Computed values

Calculations on TaAlSe4 (I4_1md, tetragonal) with SevenNet-0 (machine-learned potential) yield a formation energy from the elements of -0.61 eV/atom.
Calculations on PtCu2 (P-3m1) with PBE yield a formation energy from the elements of -0.10 eV/atom.
Calculations on BiSbTe3 (Cm, monoclinic) with r2SCAN+D3(BJ) (remark: doubtful: it includes the strain energy of another functional's geometry) yield a formation energy from the elements of -0.13 eV/atom.
With PBEsol, we obtain for ordered WGe0.5Si0.5O4 (P3m1, trigonal) a formation energy from the elements of -1.73 eV/atom.
With PBE, we obtain for ordered Ta0.5Nb0.5As0.5P0.5 (Cm, monoclinic) (remark: doubtful: it includes the strain energy of another functional's geometry) a formation energy from the elements of -0.76 eV/atom.
With PBEsol, we obtain for RuSi (P6_3/mmc, hexagonal) (NiAs-type input structure) a formation energy from the elements of -0.41 eV/atom. As measured, RuSi (phase not stated) has a formation enthalpy of -84.5 kJ/mol (298 K).
Calculations on YSc2N3 (P-3m1, trigonal) with MACE-MPA-0 (machine-learned potential) yield a formation energy from the elements of -1.84 eV/atom.
Calculations on rutile SnO2 (P4_2/mnm, tetragonal) with PBE yield a formation energy from the elements of -1.61 eV/atom. In the lab, SnO2 (P42/mnm) shows a formation enthalpy of -577.6 kJ/mol, or -1.995 eV/atom (tetragonal, 298.15 K).
With SevenNet-0 (machine-learned potential), we obtain for NbSiC2 (Cm) a formation energy from the elements of -0.10 eV/atom.
With PBEsol, we obtain for TiGe3O8 (Cmmm, orthorhombic) a formation energy from the elements of -2.10 eV/atom.
With SevenNet-l3i5+D3(BJ) (machine-learned potential), we obtain for Bi2Sr4O (I4/mmm, tetragonal) a formation energy from the elements of -1.54 eV/atom.
Calculations on ordered Ge0.25Si0.75O2 (C2/m, monoclinic) with revTPSS yield a formation energy from the elements of -2.47 eV/atom.
Calculations on HfSiC2 (P3m1) with PET-OMat-S (machine-learned potential) yield a formation energy from the elements of -0.09 eV/atom.
Calculations on Ti4Ge3C (Pm, monoclinic) with PBE yield a formation energy from the elements of -0.23 eV/atom.
With PBEsol, we obtain for YSc4N5 (C2/m, monoclinic) a formation energy from the elements of -2.01 eV/atom.
Calculations on ordered InSe0.5S0.5 (P-6m2, hexagonal) with r2SCAN+D3(BJ) (remark: doubtful: it includes the strain energy of another functional's geometry) yield a formation energy from the elements of -0.71 eV/atom.
Calculations on LuAlO3 (R3c) with PBEsol (remark: doubtful: it includes the strain energy of another functional's geometry) yield a formation energy from the elements of -3.31 eV/atom.
With PBEsol, we obtain for Ba3GeSe4 (Pm-3m) a formation energy from the elements of -1.43 eV/atom.
With PBE, we obtain for GeSi2N4 (Cc) a formation energy from the elements of -0.61 eV/atom.
Calculations on ZnSiN2 (R3m) with PET-OMAD-S (machine-learned potential) yield a formation energy from the elements of -0.63 eV/atom.
Calculations on ordered CsSn0.5Ge0.5I3 (P4/m, tetragonal) with PET-OMat-S (machine-learned potential) yield a formation energy from the elements of -1.01 eV/atom.
Calculations on NiCoRuGe6 (Imm2, orthorhombic) with PBE (remark: doubtful: it includes the strain energy of another functional's geometry) yield a formation energy from the elements of -0.05 eV/atom.
With PET-OMAD-S (machine-learned potential), we obtain for TaSn2S6 (P-3m1) (remark: doubtful: it includes the strain energy of another functional's geometry) a formation energy from the elements of -0.62 eV/atom.
With RPBE, we obtain for ordered NiGe0.125Si0.875 (Cm, monoclinic) (remark: doubtful: it includes the strain energy of another functional's geometry) a formation energy from the elements of -0.43 eV/atom.